DFT results

orthorhombic SnCdTlKTe4 (I222, no. 23) / revTPSS / ΔE_f -0.50 eV/atom
tetragonal InAg2BaSe4 (I-42m, no. 121) / r²SCAN / ΔE_f -0.90 eV/atom
Hf2CoCu3Al2 (P3m1) / optB88-vdW (remark: doubtful: it includes the strain energy of another functional's geometry) / ΔE_f -0.38 eV/atom
tetragonal Pt2HfY (P4/mmm, no. 123) / PET-OMAD-S (machine-learned potential) / ΔE_f -1.09 eV/atom
HgPbTe2 (P-4m2) / r²SCAN / ΔE_f -0.19 eV/atom
rhombohedral Si7C5Ge2 (R3m, no. 160) / r²SCAN (remark: doubtful: it includes the strain energy of another functional's geometry) / ΔE_f 0.07 eV/atom
rhombohedral CrRbSe2 (R-3m, no. 166) / LDA / ΔE_f -0.81 eV/atom
orthorhombic GaAu3 (Pnma, no. 62) / PET-OMat-S (machine-learned potential) / ΔE_f -0.12 eV/atom
trigonal Sn2Cu4Ni5Sb (P3m1, no. 156) / r²SCAN / ΔE_f 0.04 eV/atom
rhombohedral BiSc2LiO6 (R3, no. 146), R3 ordering, 12% unlike pairs / HSE06 / ΔE_f -2.34 eV/atom
VWTi2C4 (R-3m) / PBEsol / ΔE_f -0.62 eV/atom
trigonal MoHf2Se3Te3 (P3m1, no. 156) / vdW-DF3-opt1 / ΔE_f -0.82 eV/atom